First-principles data

| Formula | Symmetry | System | Theory | Remark | Surface energy γ [J/m2] |
|---|---|---|---|---|---|
| YB2C | Pbam | (100) surface, 6.7 Å film | MS-B86bl | doubtful: it includes the strain energy of another functional's geometry | 2.4 |
| Hf2 Nb2 Zn1(110) surface | I4/mmm | 9.4 Å thick layer | DFT-PBEsol | - | 2.0 |
| Cu4 La3 Ru2(110) surface | C2/m | 7.8 Å thick layer | DFT-r2SCAN | - | 1.1 |
| SrZn2F6 | C2/m | (010) surface, 6.0 Å film | DFT-PBEsol | - | 0.4 |
| ZrMoSi | Pnma | (100) surface, 6.9 Å film | BLYP | doubtful: it includes the strain energy of another functional's geometry | 2.3 |
| Mg5 S1 Te4(100) surface | I-4m2 | 6.7 Å thick layer | mBEEF | doubtful: it includes the strain energy of another functional's geometry | 0.4 |
| ZrAuCu | P-6m2 | (11-20) surface, 13.4 Å film | DFT (LDA) | doubtful: it includes the strain energy of another functional's geometry | 2.2 |
| O3 Pb1 Sn1(11-20) surface | R-3c | 8.7 Å thick layer | DFT-r2SCAN | - | 1.2 |
| Cd1 O3 Sr2(11-20) surface | P-3m1 | 10.6 Å thick layer | SevenNet-0 (machine-learned potential) | - | 0.9 |
| Na1 S2 Tm1(11-20) surface | R-3m | 3.9 Å thick layer | DFT-r2SCAN | - | 0.7 |
| Zr2ZnIn | P4/mmm | (110) surface, 8.6 Å film | r2SCAN+D3(BJ) | - | 1.7 |
| S4 Sn1 Ti1(110) surface | Imma | 7.5 Å thick layer | DFT-r2SCAN | - | 0.4 |
| In3Ga2P3Sb2 | Cm | (010) surface, 8.4 Å film | HISS | doubtful: it includes the strain energy of another functional's geometry | 0.6 |
| Ca1 La4 Te5(100) surface | I4/mmm | 9.0 Å thick layer | HISS | doubtful: it includes the strain energy of another functional's geometry | 0.7 |
| In3 N2 P1(100) surface | Imm2 | 7.4 Å thick layer | DFT-r2SCAN | - | 1.0 |
| Mo1 W1(111) surface | Fd-3m | 7.3 Å thick layer | TM | doubtful: it includes the strain energy of another functional's geometry | 4.2 |
| EuRhSi3 | I4mm | (100) surface, 8.3 Å film | DFT-PBEsol | - | 1.3 |
| Ag2 Al1 Y1(110) surface | Fm-3m | 7.1 Å thick layer | DFT (LDA) | doubtful: it includes the strain energy of another functional's geometry | 1.5 |
| Ca2 N2 S1(010) surface | C2/c | 3.9 Å thick layer | PET-MAD-S 1.6 (machine-learned potential) | - | 0.8 |
| Ti1 W3(010) surface | Immm | 6.6 Å thick layer | DFT-PBEsol | - | 3.3 |
| L12 VCo3(111) surface | - | 10.0 Å thick layer | DFT-r2SCAN | doubtful | 2.2 |
| SrZrPdTe3 | P21/m | (010) surface, 8.2 Å film | DFT-PBEsol | - | 0.7 |
| Al2 Ga3 N3 P2(11-20) surface | R3m | 5.1 Å thick layer | DFT-PBEsol | - | 0.9 |
| Ge1 Ni6 Zn2(10-10) surface | P-62m | 17.6 Å thick layer | DFT-r2SCAN | - | 1.9 |
| Nb2 O6 Ta1(001) surface | P42/mnm | 8.7 Å thick layer | DFT-r2SCAN | - | 1.3 |
| Ba1 Li1 P1(11-20) surface | P63/mmc | 4.5 Å thick layer | vdW-DF3-opt2 | doubtful: it includes the strain energy of another functional's geometry | 0.7 |
| Ru2CoCuAl2 | P4/mmm | (110) surface, 6.1 Å film | DFT-HSE06 | doubtful: it includes the strain energy of another functional's geometry | 1.7 |
| Cd2Zn3S5 | C2 | (100) surface, 17.6 Å film | PBEsol+D3(BJ) | doubtful: it includes the strain energy of another functional's geometry | 1.2 |
| Ti1 V5(100) surface | Cmmm | 8.6 Å thick layer | MEAM (force field) | - | 2.2 |
| Ti5VGa6 | Immm | (001) surface, 17.5 Å film | DFT-HSE06 | doubtful: it includes the strain energy of another functional's geometry | 1.6 |
| Co1 Si2 W1 Zr1(100) surface | I-4m2 | 7.5 Å thick layer | HISS | doubtful: it includes the strain energy of another functional's geometry | 2.6 |
| Au4 Ba1 La1(11-20) surface | P6/mmm | 4.8 Å thick layer | DFT-r2SCAN | - | 0.8 |